Computed values

Compound; Case; Functional; Remark; Result
amorphous InGaZnO4 (cooled at 270 K/ps); "Zn atom (neighbours O at 1.88, 1.90 and 1.92 Å; nearest metal Ga at 2.80 Å; 2.3 Å from the defect) at an O vacancy (charge +1; the missing O was bonded to 1 In and 3 Zn; nearest metals In at 1.6 Å, Zn at 1.9 Å, Zn at 2.3 Å, Zn at 2.4 Å and Ga at 3.6 Å)"; DFT (r2SCAN); "a learned potential made the glass; this form is never the stable one in HSE06"; "atomic s spin population ρs in the PAW sphere -0.002 electrons; p-orbital spin population in the atom's PAW sphere 0.001 electrons; spin-up minus spin-down d occupation in the atom's PAW sphere 0.008 electrons"
amorphous In-Ga-Zn-O (In:Ga:Zn = 1:2:1); "In atom (neighbours O at 2.14, 2.17, 2.19, 2.19 and 2.20 Å; nearest metal Zn at 3.10 Å; 1.94 Å from the defect) at an O vacancy (charge +1; the missing O was bonded to 1 In, 2 Ga and 1 Zn; nearest metals Ga at 1.8 Å, In at 1.9 Å, Ga at 2.5 Å, Zn at 2.6 Å and Ga at 3.8 Å)"; DFT (r2SCAN); "a learned potential made the glass; this form is never the stable one in HSE06"; "atomic s spin population ρs in the PAW sphere 0.033 electrons; p-orbital spin population in the atom's PAW sphere 0.031 electrons; spin-up minus spin-down d occupation in the atom's PAW sphere 0.012 electrons"
amorphous In-Ga-Zn oxide (In:Ga:Zn = 1:1:2); "O atom (neighbours In at 2.14 Å (which has 4 O), In at 2.28 Å (6 O), In at 2.32 Å (5 O), In at 2.32 Å (6 O); 2.75 Å from the defect) at an O vacancy (charge +1; the missing O was bonded to 2 In and 2 Zn; nearest metals Zn at 2.0 Å, In at 2.1 Å, In at 2.3 Å, Zn at 2.5 Å and In at 3.2 Å)"; LAK on r²SCAN geometries; "a learned potential made the glass; this form is never the stable one in HSE06"; "atomic s spin population ρs in the PAW sphere 0.006 electrons; p-orbital spin population in the atom's PAW sphere 0.043 electrons"
amorphous oxide of Ga and Zn in the atomic ratio 1:1; "Ga atom (neighbours O at 1.87, 1.91, 1.93, 2.06 and 2.11 Å; nearest metal Zn at 2.91 Å; 2.4 Å from the defect) at an O vacancy holding one H (charge 0; as H on metal; the missing O was bonded to 2 Ga and 2 Zn; nearest metals Zn at 1.9 Å, Zn at 2.0 Å, Ga at 2.4 Å, Ga at 2.4 Å and Zn at 3.1 Å)"; HSE06 on r²SCAN geometries; "a learned potential made the glass; this form is never the stable one in HSE06"; "atomic s spin population ρs in the PAW sphere 0.003 electrons; p-orbital spin population in the atom's PAW sphere 0.005 electrons; spin-up minus spin-down d occupation in the atom's PAW sphere 0.003 electrons"
amorphous form of Ga₂O₃; "O atom (neighbours Ga at 1.78 Å (which has 3 O), Ga at 1.92 Å (5 O), Ga at 1.94 Å (5 O); 3.02 Å from the defect) at an O vacancy holding one H (charge 0; as H on metal; the missing O was bonded to 3 Ga; nearest metals Ga at 1.1 Å, Ga at 1.8 Å, Ga at 3.0 Å, Ga at 3.5 Å and Ga at 3.7 Å)"; DFT (r2SCAN); "a learned potential made the glass; this form is never the stable one in HSE06"; "atomic s spin population ρs in the PAW sphere 0.005 electrons; p-orbital spin population in the atom's PAW sphere 0.070 electrons"
amorphous oxide of In and Ga in the atomic ratio 2:1; "In atom (neighbours O at 2.05, 2.06 and 2.11 Å; nearest metal In at 3.09 Å; 2.18 Å from the defect) at an O vacancy (charge +1; the missing O was bonded to 4 In; nearest metals In at 2.1 Å, In at 2.2 Å, In at 2.3 Å, In at 2.7 Å and Ga at 3.6 Å)"; HSE06 on r²SCAN geometries; "a learned potential made the glass; this form is never the stable one in HSE06"; "atomic s spin population ρs in the PAW sphere 0.043 electrons; p-orbital spin population in the atom's PAW sphere 0.044 electrons; spin-up minus spin-down d occupation in the atom's PAW sphere 0.016 electrons"
amorphous In-Ga-Zn-O (In:Ga:Zn = 5:1:6); "Zn atom (neighbours O at 1.92, 1.94 and 1.99 Å; H at 1.79 Å; nearest metal Ga at 3.06 Å; 1.79 Å from the defect) at interstitial H (charge 0; as H on metal; nearest metals Zn at 1.7 Å, Zn at 1.8 Å, Ga at 2.9 Å, In at 3.0 Å and Zn at 3.1 Å)"; DFT (r2SCAN); "a learned potential made the glass; the structure isn't a minimum in HSE06; this form is never the stable one in HSE06"; "atomic s spin population ρs in the PAW sphere -0.009 electrons; p-orbital spin population in the atom's PAW sphere 0.008 electrons; spin-up minus spin-down d occupation in the atom's PAW sphere 0.050 electrons"
amorphous In-Zn oxide (In:Zn = 1:1); "O atom (neighbours Zn at 1.97 Å (which has 4 O), Zn at 2.04 Å (4 O), Zn at 2.07 Å (4 O), In at 2.12 Å (4 O); 3.04 Å from the defect) at an O vacancy (charge +1; the missing O was bonded to 4 In; nearest metals In at 2.1 Å, In at 2.3 Å, In at 2.4 Å, In at 2.4 Å and Zn at 3.3 Å)"; HSE06 on r²SCAN geometries; "a learned potential made the glass; it may ionize in a larger cell; this form is never the stable one in HSE06"; "atomic s spin population ρs in the PAW sphere 0.007 electrons; p-orbital spin population in the atom's PAW sphere 0.046 electrons"
amorphous In-Ga-Zn-O (In:Ga:Zn = 2:1:2); "Zn atom (neighbours O at 1.91, 1.96, 2.11 and 2.13 Å; H at 1.68 Å; nearest metal Ga at 2.89 Å; 1.68 Å from the defect) at interstitial H (charge 0; as H on metal; nearest metals Zn at 1.7 Å, Ga at 2.0 Å, In at 2.9 Å, In at 3.0 Å and Ga at 3.2 Å)"; LAK on r²SCAN geometries; "a learned potential made the glass; the structure isn't a minimum in HSE06; this form is never the stable one in HSE06"; "atomic s spin population ρs in the PAW sphere -0.002 electrons; p-orbital spin population in the atom's PAW sphere 0.008 electrons; spin-up minus spin-down d occupation in the atom's PAW sphere 0.087 electrons"
amorphous oxide of In and Zn in the atomic ratio 1:2; "H atom (neighbours Zn at 1.77 Å (which has 4 O), Zn at 1.81 Å (5 O), Zn at 1.94 Å (4 O); nearest O at 2.25 and 2.30 Å) with the most spin in its sphere at interstitial H (charge 0; as H on metal; nearest metals Zn at 1.8 Å, Zn at 1.8 Å, Zn at 1.9 Å, Zn at 2.8 Å and In at 3.2 Å)"; LAK on r²SCAN geometries; "a learned potential made the glass; this form is never the stable one in HSE06"; atomic s spin population ρs in the PAW sphere 0.187 electrons
amorphous oxide of Ga and Zn in the atomic ratio 1:2; "O atom (neighbours Zn at 1.98 Å (which has 4 O), Ga at 2.00 Å (3 O), Zn at 2.06 Å (4 O), Zn at 2.31 Å (4 O); 4.35 Å from the defect) at an O vacancy holding one H (charge 0; as H on metal; the missing O was bonded to 1 Ga and 3 Zn; nearest metals Zn at 1.7 Å, Zn at 1.9 Å, Zn at 2.3 Å, Ga at 2.7 Å and Zn at 3.3 Å)"; HSE06 on r²SCAN geometries; "a learned potential made the glass; this form is never the stable one in HSE06"; "atomic s spin population ρs in the PAW sphere 0.017 electrons; p-orbital spin population in the atom's PAW sphere 0.087 electrons"
amorphous oxide of In and Zn in the atomic ratio 1:3; "Zn atom (neighbours O at 1.92, 1.97, 1.97 and 2.09 Å; nearest metal Zn at 2.89 Å; 2.38 Å from the defect) at interstitial H (charge 0; as H on metal; nearest metals Zn at 1.8 Å, Zn at 1.8 Å, Zn at 2.4 Å, Zn at 3.0 Å and Zn at 3.1 Å)"; DFT (r2SCAN); "a learned potential made the glass; the structure isn't a minimum in HSE06; this form is never the stable one in HSE06"; "atomic s spin population ρs in the PAW sphere -0.003 electrons; p-orbital spin population in the atom's PAW sphere -0.003 electrons; spin-up minus spin-down d occupation in the atom's PAW sphere 0.003 electrons"
amorphous oxide of In and Ga in the atomic ratio 1:1; "O atom (neighbours Ga at 1.87 Å (which has 4 O), Ga at 1.92 Å (4 O), In at 2.32 Å (6 O); 1.72 Å from the defect) at an O vacancy (charge +1; the missing O was bonded to 3 Ga; nearest metals Ga at 1.8 Å, Ga at 2.0 Å, Ga at 2.5 Å, In at 3.4 Å and Ga at 3.9 Å)"; DFT (r2SCAN); "a learned potential made the glass; it may ionize in a larger cell; this form is never the stable one in HSE06"; "atomic s spin population ρs in the PAW sphere 0.010 electrons; p-orbital spin population in the atom's PAW sphere 0.041 electrons"
amorphous oxide of Ga and Zn in the atomic ratio 1:5; "Zn atom (neighbours O at 1.88, 1.90 and 2.01 Å; nearest metal Zn at 2.91 Å; 1.97 Å from the defect) at an O vacancy (charge +1; the missing O was bonded to 1 Ga and 2 Zn; nearest metals Ga at 1.8 Å, Zn at 1.9 Å, Zn at 2.0 Å, Zn at 3.2 Å and Ga at 3.2 Å)"; DFT (r2SCAN); "a learned potential made the glass; this form is never the stable one in HSE06"; "atomic s spin population ρs in the PAW sphere 0.011 electrons; p-orbital spin population in the atom's PAW sphere 0.025 electrons; spin-up minus spin-down d occupation in the atom's PAW sphere 0.013 electrons"
amorphous In-Ga-Zn-O (In:Ga:Zn = 1:1:4); "O atom (neighbours Ga at 1.85 Å (which has 3 O), Ga at 1.85 Å (4 O), Zn at 1.99 Å (4 O); 3.13 Å from the defect) at an O vacancy (charge +1; the missing O was bonded to 1 Ga and 2 Zn; nearest metals Ga at 1.8 Å, Zn at 2.0 Å, Zn at 2.3 Å, Zn at 3.1 Å and Zn at 3.1 Å)"; DFT (r2SCAN); "a learned potential made the glass; this form is never the stable one in HSE06"; "atomic s spin population ρs in the PAW sphere 0.005 electrons; p-orbital spin population in the atom's PAW sphere 0.050 electrons"
amorphous In-Ga-Zn-O (In:Ga:Zn = 3:1:1); "In atom (neighbours O at 2.12, 2.12, 2.13, 2.19 and 2.27 Å; nearest metal In at 3.10 Å; 4.94 Å from the defect) at an O vacancy (charge +1; the missing O was bonded to 2 In, 1 Ga and 1 Zn; nearest metals Ga at 1.9 Å, In at 2.4 Å, In at 2.5 Å, Zn at 2.5 Å and In at 3.6 Å)"; LAK on r²SCAN geometries; "a learned potential made the glass; it may ionize in a larger cell; this form is never the stable one in HSE06"; "atomic s spin population ρs in the PAW sphere 0.008 electrons; p-orbital spin population in the atom's PAW sphere 0.002 electrons; spin-up minus spin-down d occupation in the atom's PAW sphere 0.000 electrons"